DFT results

1. Cu2Sb2Se5, sheet: DFT (r2SCAN) lattice parameter a 3.967 Å, cell length b 6.473 Å, thickness between the outermost atoms 6.047 Å
2. Ni2In-type CoMnGe, Au dopant on a Mn site, site fraction 1/12: DFT-PBEsol substitutional energy 1.10 eV
3. Ba3SrNb2O9 [P-3m1], Rb substituting for Ba (12-fold site), 1 in 9: SevenNet-0+D3(BJ) (machine-learned potential) substitutional energy 3.58 eV
4. In3Ga4P4As3 [R3m], neutral In-on-As antisite (next to 1 Ga and 3 In), 42-atom cell: DFT (LDA) (remark: doubtful) net μ_spin per cell 0.435 Bohr magnetons, max. atomic spin moment ms 0.097 Bohr magnetons
5. rhombohedral VTiO3 [R-3, no. 148], N dopant on an O site, site fraction 1/24: DFT-PBEsol (remark: doubtful) net μ_spin per cell 0.140 Bohr magnetons, max. atomic spin moment ms 1.493 Bohr magnetons
6. ScZr3Pd12 [P4/mmm], neutral Zr-on-Pd antisite (site 1 of 5), 32-atom cell: DFT (r2SCAN) mean outward NN displacement Δr around the defect 0.018 Å, largest atomic shift in the host crystal 0.059 Å
7. orthorhombic HgIn4Se3 [Pmn21, no. 31], (110) surface, 12.0 Å thick film: hybrid DFT (HSE06) E_vac − E_CBM 3.69 eV
8. tetragonal Ni4Pt4Co5 [I4/m, no. 87], (110) surface, 13.0 Å thick film: EAM (force field) specific surface energy 2.66 J/m2
9. tetragonal zircon BVO [I41/amd, no. 141], Ga dopant on a vanadium site, site fraction 1/6: hybrid DFT (HSE06) calculated largest gap near EF 3.110 eV, calculated electronic gap between occupied and empty levels 0.000 eV
10. rhombohedral Sn4Ni3 [R-3m, no. 166], (10-11) surface, 10.5 Å thick film: hybrid DFT (HSE06) (remark: doubtful: it includes the strain energy of another functional's geometry) specific surface energy 1.02 J/m2
11. tetragonal AlTiN [I-4m2, no. 119], vanadium dopant on a Ti site, site fraction 1/10: r2SCAN+rVV10 (remark: doubtful: it includes the strain energy of another functional's geometry) substitutional energy 0.53 eV
12. monoclinic Li3Cs2Br5 [C2/m, no. 12]: MACE-MPA-0 (machine-learned potential) mean atomic volume 32.8 Å³ per atom
13. orthorhombic CrMo3W4C8 [Amm2, no. 38], neutral Mo vacancy (site 3 of 3), 32-atom cell, chemical potentials of the pure elements: BLYP (remark: doubtful: it includes the strain energy of another functional's geometry) defect formation energy 4.57 eV
14. trigonal PtMnBaO6 [P312, no. 149], (11-20) surface, 10.2 Å thick film: hybrid DFT (HSE06) max. atomic spin moment ms 2.678 Bohr magnetons
15. trigonal Nb2CSe2 [P-3m1, no. 164], 2D slab, thickness 1 layer: DFT (r2SCAN) workfunction 5.21 eV
16. orthorhombic PdSr3P4 [Immm, no. 71]: DFT (r2SCAN) mean atomic volume 24.6 Å³ per atom